First-principles data

At the DFT (PBEsol) level, the band of the antisymmetric Si-O stretch of OH bonded to Si (one mode per cell) on amorphous SiO2 bearing 2.1 O-bound trimethylsilyl (TMS) groups and 2.1 OH per square nanometer (1.5 nm² cell) (remark: not checked against measurements; one small patch, and a learned potential made the glass; rough, from few k-points) shows an in-plane IR intensity per cell (x + y) of 14 km/mol.